DFT results

| compound | space group | theory | result |
|---|---|---|---|
| Pd$_{6}$Ag$_{5}$Te | Immm | r2SCAN | bare Drude plasma energy 4.07 eV; minimum unscreened plasma energy over polarizations 3.70 eV; plasmonic figure of merit −ε′/ε″ at 633 nm 0.48; total solar absorptance of an opaque surface 37 %; VLT (10 nm film) 30 %; hyperbolic bandwidth 0.00 eV |
| Cu$_{6}$AgGa$_{6}$ | Immm | r2SCAN | bare Drude plasma energy 5.19 eV; minimum unscreened plasma energy over polarizations 4.77 eV; lowest-energy plasmon 14.61 eV; plasmonic figure of merit −ε′/ε″ at 633 nm 0.70; total solar absorptance of an opaque surface 26 %; VLT (10 nm film) 16 % |
| La$_{3}$Ag$_{3}$Au$_{2}$ | P$\bar{6}$2m | r2SCAN | bare Drude plasma energy 3.57 eV; minimum unscreened plasma energy over polarizations 3.50 eV; lowest-energy plasmon 11.10 eV; plasmonic figure of merit −ε′/ε″ at 633 nm 0.41; total solar absorptance of an opaque surface 39 %; VLT (10 nm film) 37 % |
| La2Pt3Al4Ge | P-4m2 | r2SCAN | bare Drude plasma energy 3.99 eV; minimum unscreened plasma energy over polarizations 2.03 eV; lowest-energy plasmon 14.79 eV; plasmonic figure of merit −ε′/ε″ at 633 nm 0.17; total solar absorptance of an opaque surface 39 %; VLT (10 nm film) 30 % |
| La$_{6}$SnAs$_{2}$Se$_{3}$ | C2/m | r2SCAN+rVV10 | bare Drude plasma energy 3.32 eV; minimum unscreened plasma energy over polarizations 3.24 eV; lowest-energy plasmon 11.64 eV; total solar absorptance of an opaque surface 66 %; VLT (10 nm film) 56 %; hyperbolic bandwidth 0.00 eV |
| Au$_{2}$AsTe | Cm | r2SCAN+rVV10 | bare Drude plasma energy 4.28 eV; minimum unscreened plasma energy over polarizations 2.09 eV; lowest-energy plasmon 14.60 eV; total solar absorptance of an opaque surface 49 %; VLT (10 nm film) 31 %; hyperbolic bandwidth 0.51 eV |
| CuGa$_{2}$ | Fm$\bar{3}$m | r2SCAN | bare Drude plasma energy 9.13 eV; lowest-energy plasmon 14.49 eV; plasmonic figure of merit −ε′/ε″ at 633 nm 0.01; total solar absorptance of an opaque surface 21 %; VLT (10 nm film) 12 %; mean imaginary part of the interband dielectric function from 800 to 2500 nm 23 |
| Y$_{2}$PdS | Cmcm | r2SCAN | bare Drude plasma energy 3.64 eV; minimum unscreened plasma energy over polarizations 1.74 eV; lowest-energy plasmon 12.31 eV; plasmonic figure of merit −ε′/ε″ at 633 nm 0.07; total solar absorptance of an opaque surface 49 %; VLT (10 nm film) 44 % |
| Ta$_{2}$NiSe$_{6}$ | C2/m | r2SCAN+rVV10 | bare Drude plasma energy 1.91 eV; minimum unscreened plasma energy over polarizations 0.32 eV; lowest-energy plasmon 20.59 eV; total solar absorptance of an opaque surface 64 %; VLT (10 nm film) 39 %; hyperbolic bandwidth 0.20 eV |
| Sc$_{6}$CSe$_{3}$S$_{2}$ | C2/m | r2SCAN | bare Drude plasma energy 3.53 eV; minimum unscreened plasma energy over polarizations 2.78 eV; lowest-energy plasmon 19.05 eV; total solar absorptance of an opaque surface 59 %; VLT (10 nm film) 66 %; hyperbolic bandwidth 0.29 eV |
| Ag$_{3}$Au$_{8}$Al$_{2}$ | P2/m | r2SCAN | bare Drude plasma energy 6.55 eV; minimum unscreened plasma energy over polarizations 5.74 eV; plasmonic figure of merit −ε′/ε″ at 633 nm 1.7; total solar absorptance of an opaque surface 19 %; VLT (10 nm film) 35 %; hyperbolic bandwidth 0.00 eV |
| Ir6Ga3Sn2B2 | P-62m | r2SCAN | bare Drude plasma energy 3.84 eV; minimum unscreened plasma energy over polarizations 3.18 eV; lowest-energy plasmon 1.53 eV; extent of the optically clear region above the plasmon energy 0.00 eV; plasmonic figure of merit −ε′/ε″ at 633 nm 0.02; total solar absorptance of an opaque surface 45 % |
| SrGa$_{4}$Al$_{2}$ | Immm | r2SCAN | bare Drude plasma energy 4.94 eV; minimum unscreened plasma energy over polarizations 2.61 eV; lowest-energy plasmon 13.38 eV; total solar absorptance of an opaque surface 39 %; VLT (10 nm film) 12 %; hyperbolic bandwidth 0.15 eV |
| Li$_{2}$IrSi$_{3}$ | P6$_{3}$/mmc | r2SCAN | bare Drude plasma energy 4.24 eV; minimum unscreened plasma energy over polarizations 3.93 eV; lowest-energy plasmon 1.41 eV; extent of the optically clear region above the plasmon energy 0.00 eV; total solar absorptance of an opaque surface 53 %; VLT (10 nm film) 25 % |
| Hf$_{3}$Ru$_{5}$B$_{2}$ | P4/mbm | r2SCAN | bare Drude plasma energy 3.38 eV; minimum unscreened plasma energy over polarizations 3.13 eV; lowest-energy plasmon 15.63 eV; total solar absorptance of an opaque surface 49 %; VLT (10 nm film) 21 %; hyperbolic bandwidth 0.00 eV |
| Pd$_{8}$Te | I4/mmm | r2SCAN | bare Drude plasma energy 4.37 eV; minimum unscreened plasma energy over polarizations 4.23 eV; plasmonic figure of merit −ε′/ε″ at 633 nm 0.77; total solar absorptance of an opaque surface 29 %; VLT (10 nm film) 24 %; hyperbolic bandwidth 0.00 eV |
| Pd$_{5}$Ga$_{2}$Ge | Pbam | r2SCAN | bare Drude plasma energy 4.37 eV; minimum unscreened plasma energy over polarizations 3.77 eV; lowest-energy plasmon 17.52 eV; plasmonic figure of merit −ε′/ε″ at 633 nm 0.20; total solar absorptance of an opaque surface 38 %; VLT (10 nm film) 30 % |
| ScPd | Cmcm | r2SCAN | bare Drude plasma energy 4.81 eV; minimum unscreened plasma energy over polarizations 3.43 eV; lowest-energy plasmon 11.30 eV; plasmonic figure of merit −ε′/ε″ at 633 nm 0.25; total solar absorptance of an opaque surface 43 %; VLT (10 nm film) 34 % |
| Sr$_{2}$CaRh$_{4}$As$_{3}$ | P$\bar{4}$m2 | r2SCAN | bare Drude plasma energy 2.59 eV; minimum unscreened plasma energy over polarizations 2.41 eV; lowest-energy plasmon 14.48 eV; total solar absorptance of an opaque surface 51 %; VLT (10 nm film) 33 %; hyperbolic bandwidth 0.00 eV |
| BaMgRhIn$_{3}$ | Pmma | r2SCAN | bare Drude plasma energy 3.91 eV; minimum unscreened plasma energy over polarizations 3.22 eV; lowest-energy plasmon 11.17 eV; plasmonic figure of merit −ε′/ε″ at 633 nm 0.21; total solar absorptance of an opaque surface 41 %; VLT (10 nm film) 27 % |
| ordered Ta$_{0.75}$Nb$_{0.25}$Mo$_{2}$ | Immm | r2SCAN | bare Drude plasma energy 6.80 eV; minimum unscreened plasma energy over polarizations 6.46 eV; lowest-energy plasmon 10.89 eV; plasmonic figure of merit −ε′/ε″ at 633 nm 0.00; total solar absorptance of an opaque surface 35 %; VLT (10 nm film) 17 % |
| Sr$_{3}$Pd$_{4}$In$_{2}$ | C2/m | r2SCAN | bare Drude plasma energy 4.27 eV; minimum unscreened plasma energy over polarizations 2.65 eV; lowest-energy plasmon 6.54 eV; plasmonic figure of merit −ε′/ε″ at 633 nm 0.65; total solar absorptance of an opaque surface 37 %; VLT (10 nm film) 47 % |
| La$_{2}$Pt$_{3}$AlSn$_{4}$ | P$\bar{4}$m2 | r2SCAN | bare Drude plasma energy 4.26 eV; minimum unscreened plasma energy over polarizations 2.90 eV; lowest-energy plasmon 13.26 eV; total solar absorptance of an opaque surface 46 %; VLT (10 nm film) 25 %; hyperbolic bandwidth 0.00 eV |
| CaMgIr | P$\bar{6}$2m | r2SCAN | bare Drude plasma energy 3.09 eV; minimum unscreened plasma energy over polarizations 2.97 eV; lowest-energy plasmon 8.59 eV; plasmonic figure of merit −ε′/ε″ at 633 nm 0.30; total solar absorptance of an opaque surface 42 %; VLT (10 nm film) 29 % |
| ordered Hf$_{0.5}$Ti$_{0.5}$Ga | P4/mmm | r2SCAN | bare Drude plasma energy 4.71 eV; lowest-energy plasmon 17.24 eV; total solar absorptance of an opaque surface 45 %; VLT (10 nm film) 28 %; mean imaginary part of the interband dielectric function from 800 to 2500 nm 26 |
| Sr$_{3}$Ag$_{7}$Al$_{2}$ | R$\bar{3}$m | r2SCAN | bare Drude plasma energy 3.49 eV; minimum unscreened plasma energy over polarizations 3.41 eV; lowest-energy plasmon 8.47 eV; plasmonic figure of merit −ε′/ε″ at 633 nm 1.5; total solar absorptance of an opaque surface 24 %; VLT (10 nm film) 40 % |
| Ta2CrB2 | P4/mbm | r2SCAN | bare Drude plasma energy 2.52 eV; minimum unscreened plasma energy over polarizations 2.41 eV; lowest-energy plasmon 23.59 eV; total solar absorptance of an opaque surface 43 %; VLT (10 nm film) 20 %; hyperbolic bandwidth 0.00 eV |
| Hf$_{3}$NiPdAuAl$_{3}$ | P$\bar{6}$ | r2SCAN | bare Drude plasma energy 2.89 eV; minimum unscreened plasma energy over polarizations 0.97 eV; lowest-energy plasmon 16.11 eV; total solar absorptance of an opaque surface 44 %; VLT (10 nm film) 22 %; hyperbolic bandwidth 0.26 eV |
| SrScZrPt$_{2}$ | I$\bar{4}$m2 | r2SCAN | bare Drude plasma energy 2.79 eV; lowest-energy plasmon 11.36 eV; total solar absorptance of an opaque surface 51 %; VLT (10 nm film) 31 %; hyperbolic bandwidth 0.00 eV; mean imaginary part of the interband dielectric function from 800 to 2500 nm 27 |
| Mg$_{6}$GaSn | P4/mmm | r2SCAN | bare Drude plasma energy 7.11 eV; minimum unscreened plasma energy over polarizations 7.00 eV; lowest-energy plasmon 12.33 eV; plasmonic figure of merit −ε′/ε″ at 633 nm 0.74; total solar absorptance of an opaque surface 24 %; VLT (10 nm film) 14 % |
| La$_{2}$PtAl$_{6}$Ge$_{4}$ | R$\bar{3}$m | r2SCAN | bare Drude plasma energy 3.56 eV; minimum unscreened plasma energy over polarizations 2.09 eV; lowest-energy plasmon 14.93 eV; total solar absorptance of an opaque surface 51 %; VLT (10 nm film) 26 %; hyperbolic bandwidth 0.11 eV |
| PdAu$_{5}$Bi$_{4}$ | I4 | r2SCAN | bare Drude plasma energy 5.16 eV; minimum unscreened plasma energy over polarizations 4.64 eV; lowest-energy plasmon 10.21 eV; plasmonic figure of merit −ε′/ε″ at 633 nm 0.72; total solar absorptance of an opaque surface 26 %; VLT (10 nm film) 21 % |